Simulation summary

Crystal & Case & Functional & Remark & ¹¹⁵In NMR quadrupolar coupling parameter C_Q [MHz] \\
\hline
a-InGaZnO₄ (cooling rate 3 K/ps) & In atom (bonded to 6 O; 2.81 Å from the defect) at an O vacancy holding two H (charge +2; as one H on metal and a hydroxyl; the missing O was bonded to 3 Ga; nearest metals Ga at 1.6 Å, Ga at 2.1 Å, Ga at 2.7 Å, Ga at 2.9 Å and In at 3.4 Å) & LAK on r²SCAN geometries & such values missed their lab check, which had only other elements; a learned potential made the glass; includes a lasting rearrangement of the glass & -176 \\